DFT results

An O atom (bonded to C, and to Ru of the surface; one of 3 alike) of intact adsorbed tricarbonyl(2,3-dimethylbutadiene)ruthenium on adsorbate-free Ru (0001) facet (at a coverage of 0.99/nm²) was studied in r²SCAN on r²SCAN+rVV10 geometries (remark: at best metastable, as a reacted form is lower), where its Bader effective charge of oxygen in the ground state equals -1.13 e, its final-state partial charge on O from Bader analysis, including the charge of the core hole equals -0.75 e, its number of electrons gained by the adsorbate on core-hole formation from Bader analysis, which overestimates the charge transfer equals 0.85 and its range of initial-state O 1s core-level shifts among like atoms (max − min) equals 0.08 eV.
One H2 molecule in amorphous Al2O3 (at one cell's lowest site, centred 2.61 Å from the nearest atom of the undisturbed glass, closest contact H to O 2.32 Å, at rest) was studied in r²SCAN+rVV10 (remark: a learned potential made the glass), where its q_Bader(molecule) equals -0.01 e, its bond length of the molecule equals 0.747 Å, its greatest distance moved by any atom of the glass equals 0.07 Å and its glass strain energy equals 0.02 eV.
Within LC-ωPBE-D3(BJ)/SMD//B3LYP-D4, the oxidative attack of aqueous HO2⁻ on the Ge–Si bond of the Ge(SiH3)(OH)2–SiH3 cluster model of SiGe (reactants plus 3 explicit H2O, etchant conc. 1 M, multistep oxidative route) (remark: this method missed its lab check; the change with temperature is unreliable; another path, with a much lower barrier, may be taken instead; ωB97M-V's barriers for Ge and SiGe are far above those from measured etch rates) is found to have a log10 of the reaction rate per bond in 1/s from the Eyring equation at 80 °C with 1 M etchant of 1.9.
the aqueous conversion of [VO2(C4H6O6)(H2O)3]⁺ (distorted octahedral, singlet, ligand bound by 1 carboxyl O, protonated at alcohol O ×2 and carboxyl O ×2) to [VO(C4H5O6)(OH)(H2O)2]⁺ (trigonal bipyramidal, singlet, ligand bound by 1 alcohol O, protonated at alcohol O and carboxyl O ×2) (balanced by liquid water; ligand, in any protonation state: L-tartrate) was studied in ωB97M-V/SMD//B3LYP-D4 with no outer waters (remark: not checked against measurements), where its ΔG°(25 °C) equals -0.2 kJ mol⁻¹.
Within RPBE on r²SCAN geometries, Na_Ta in a-TaC (arithmetic mean over sites) (remark: not checked against measurements; a learned potential made the glass; some hops end in hardly any well; some hops differ from the host atom's; only 2 sites gave a value; sites were chosen for an easy hop of the host's atom) is found to have a vacancy-mechanism activation energy referenced to Ta self-diffusion, ΔEm − Eb with Eb positive for attraction of -1.15 eV.
the carbon–argon neutral-atom pair in isolation (classical trajectories on the repulsive branch of the lowest potential curve found, at the stated c.m. energy) was studied in scalar-relativistic Hartree-Fock (remark: not checked against measurements), where its σMT(E = 100 eV) equals 2.10 Å², its σMT(E = 300 eV) equals 1.12 Å², its σMT(E = 1000 eV) equals 0.442 Å² and its σMT(E = 3000 eV) equals 0.169 Å².
the reaction Ti(CH3CH(CH3)O)2(NH2)* → Ti(CH3CH(CH3)OH)(CH3CH(CH3)O)(NH)* on N/Ti-terminated TiN(100) was studied in rev-vdW-DF2, where its breaking N-H bond distance at the TS equals 1.47 Å, its O-H bond length in the transition state (forming bond) equals 1.14 Å, its imaginary frequency of the transition state (magnitude, rigid slab) equals 887 1/cm, its Bader charge on the adsorbate in the transition state (net) equals -0.29 e and its ZPE correction to Ea,fwd equals -0.13 eV.
An O atom (in C4H13HfN2O; bonded to H and Hf) of the adsorbed product of the step O-Hf(NMe2)3* + H2O → O-Hf(NMe2)2(OH)* + HNMe2 (earlier: Hf(NMe2)4 binds at O-H and loses NMe2 as HNMe2) on hydroxylated monoclinic HfO2 (-111) facet with 2.3 terminal OH and 2.3 μ-OH groups per nm² (at a coverage of 0.76/nm²) was studied in PBEsol ΔSCF on r²SCAN+rVV10 geometries (remark: not checked against measurements; the product may have lower forms), where its O 1s XPS peak shift in binding energy, referenced to O with 2 bonded H neighbours in H2O vapour equals -3.17 eV.
the gas-phase dissociation SiBr(NMe2)2 → Si(NMe2)2 + Br was studied in ωB97M-V//ωB97X-D3(BJ) (remark: not checked against measurements), where its 0 K bond dissociation energy equals 2.06 eV.
As substituting for P in c-BP (electrically neutral, 1x10^20 defects/cc) was studied in PBEsol (partly with r²SCAN force constants) + T-matrix and Boltzmann transport (remark: the same calculation in r2SCAN missed its lab check), where its average phonon-defect scattering rate at 1.5 THz due to the mass difference only equals 0.083 ns⁻¹, its average phonon-defect scattering rate at 2 THz due to the mass difference only equals 0.29 ns⁻¹, its average phonon-defect scattering rate at 3 THz due to the mass difference only equals 2.0 ns⁻¹, its average phonon-defect scattering rate at 4 THz due to the mass difference only equals 11 ns⁻¹, its average phonon-defect scattering rate at 6 THz due to the mass difference only equals 160 ns⁻¹ and its average phonon-defect scattering rate at 8 THz due to the mass difference only equals 73 ns⁻¹.
Within CCSD(T)//ωB97X-D3(BJ), ZrF(OH)2⁺ formation from gas-phase ZrF2(OH)2 (e⁻ + ZrF2(OH)2 → ZrF(OH)2⁺ + F + 2e⁻) (remark: not checked against measurements) is found to have a thermochemical threshold Eth(0 K) of 13.58 eV.
Within rev-vdW-DF2, NiSi(111), Ni/Si-terminated: cyclo[C(CH2CH3)(SiCl)CHCHCHCH]* → cyclo[C(CH2CH3)(Si)CHCHCHCH]* + Cl* (remark: not checked against measurements; the surface itself rearranges) is found to have a surface reaction energy ΔE, each adsorbate in its own cell of -0.47 eV.